We ran r²SCAN on interstitial H near the interface of GeO2 on Ge(110) (1.3 Å into the amorphous GeO2 from interface 2, bonded to 1 O at charge +1, bonded to 1 O at charge -1) (remark: one site in one model; one charge is only metastable; its rebonding leaves an atom further out short of a bond; the H stays a proton, with its electrons on the stack's own atoms; the same calculation in HSE06 missed its lab check) and found that its energy of the +1/0 charge transition level above the valence-band maximum of germanium is 0.64 eV.
When a near-interface Ge vacancy in HfO2/Ge(001) (at a depth of 1.8 Å in the Ge from interface 1, between its upper (001) surface and HfO2, site bound to 4 Ge) is calculated with TASK (remark: one site in one model; one charge is only metastable; the defect moves or rebonds away from this site; includes a wider rearrangement of the stack; not converged with the cell's size; the same calculation in HSE06 missed its lab check), the energy of the +2/+1 charge transition level above the valence-band maximum of germanium is 1.12 eV and the energy of the +2/-2 charge transition level above the valence-band maximum of germanium is 0.82 eV.